Task: estimate the HSE06 on r2SCAN+rVV10 geometries result for an unsupported (110) nanosheet comprising 6 cationic layers of orthorhombic Pca21-Hf0.5Zr0.5O2 (polar axis c, Hf and Zr in alternate planes, bare) (remark: not checked against measurements).
Answer: surface energy (mean of both faces) 1.57 J m⁻², relative energy ΔE referenced to monoclinic P21/c bulk 669.6 meV per cation, energy of the parent bulk crystal relative to the bulk monoclinic (P21/c) phase 67.1 meV per cation and absolute vacuum-level difference between the two surfaces 0.01 eV

Q: What does PBEsol on r2SCAN+rVV10 geometries give for a freestanding ZrO2 membrane with (112) faces and 8 cation layers, derived from the tetragonal P42/nmc polymorph (indexed on a 3.6 × 3.6 × 5.2 Å cell, with 2 × (O replaced by 2 F) on each face per 37 Å² cell) (remark: not checked against measurements)?
A: The surface energy (mean of both faces, relative to the crystal and free HF and H2O at 0 K) is -0.54 J m⁻², the energy above the monoclinic bulk (space group P21/c), with HF and H2O referenced to the free molecules at 0 K is -76.3 meV per cation, the energy of the parent bulk crystal relative to the bulk monoclinic (P21/c) phase is 78.7 meV per cation, the E_sub per substitution of 2 F for one O on the pristine slab, using HF and producing H2O (negative when energetically favoured) is -2.455 eV and the absolute vacuum-level difference between the two surfaces is 0.00 eV.

Task: estimate the r2SCAN+rVV10 result for an unsupported (110) nanosheet comprising 8 cationic layers of orthorhombic Pca21-HfO2 (polar axis c, at +3% biaxial strain, bare) (remark: not checked against measurements).
Answer: surface energy (mean of both faces, relative to the equally strained crystal) 1.90 J m⁻², excess energy over the strain-free bulk monoclinic polymorph (P21/c) 698.8 meV per cation, energy of the corresponding bulk at the same strain with respect to unstrained monoclinic (P21/c) bulk 125.8 meV per cation and absolute vacuum-level difference between the two surfaces 0.00 eV